When CaMg₇O₁₆V₈ (#2) is calculated with DFT-HSE06, the calculated E_gap is 3.11 eV.
We ran r2SCAN+rVV10 on defect chalcopyrite Ga₂Se₄Zn and found that its magnetic moment per atom is 0.00 Bohr magnetons per atom.
When a B₆Ta₅(111) slab (#65) is calculated with DFT-r2SCAN, the E_surf is 3.04 J m⁻².
We ran HSE06+D3 on In7GaSb8 (P-4m2) and found that its calculated E_gap is 0.62 eV.
We ran DFT-HSE06 on InMg₂N₄P (#31) and found that its magnetic moment per atom is 0.00 Bohr magnetons per atom.
When BaGe₇N₁₀ (#7) is calculated with DFT-HSE06, the calculated E_gap is 3.85 eV.
We ran DFT-r2SCAN on AlIrY (#62) and found that its magnetic moment per atom is 0.00 Bohr magnetons per atom.
We ran the study of a defect (r2SCAN+rVV10, against HSE06's band edges) on a Hf-for-Nb substitution in Cl₂NbSe₂ (#2) and found that its E_f(defect) at EF = (EV + EC)/2 for the most favorable chemical potentials is 0.80 eV.
We ran DFT-HSE06 on Ga2V3O8 (R-3m) and found that its calculated smallest direct band-gap energy Eg,dir is 1.13 eV.
We ran DFT-r2SCAN on O₁₂P₄Zr (#60) and found that its volumetric mass density is 3.08 g/cm^3, its decomposition energy ΔEd (compound minus competing phases) is 25 meV per atom and its crystal binding energy relative to isolated atoms is 5.69 eV per atom.
When a Ga₆Pd(221) slab (#63) is calculated with DFT-r2SCAN, the work function φ is 4.28 eV.
We ran DFT-r2SCAN on Al₅PtSc (#123) and found that its cell volume per atom is 17.2 Å3/atom.
When Cs₂PtC₂H (#44) is calculated with DFT-r2SCAN, the volumetric mass density is 5.46 g/cm^3, the crystal binding energy relative to isolated atoms is 4.17 eV per atom and the DOS at EF is 0.206 per eV per atom.
We ran DFT-r2SCAN on the (110) surface of In2Ge2O7 (Fd-3m) and found that its ionization potential (IP) is 6.80 eV.
We ran DFT-r2SCAN on BaPtSn₃ (#107) and found that its cell volume per atom is 27.2 Å3/atom.
When AsBi₃Te₆ (#160) is calculated with DFT-HSE06, the calculated smallest direct band-gap energy Eg,dir is 0.65 eV and the calculated Eg^SOC is 0.07 eV.